Calculated properties

self-trapped holes (a peroxide at charge +2) in amorphous In-Ga-Zn oxide (In:Ga:Zn = 2:1:2) (charge +2, as a peroxide ion, with O bonded to In at 2.17 Å, Ga at 2.23 Å, In at 2.37 Å, and O bonded to Zn at 1.97 Å, Zn at 2.08 Å) was studied in r²SCAN (remark: a learned potential made the glass; the holes would rather be in the valence band), where its d(O–O) equals 1.482 Å, its highest defect-mode frequency in the harmonic, fixed-host approximation equals 864 cm⁻¹ and its mean atoms-in-molecules (AIM) charge of that oxygen equals -0.71 e.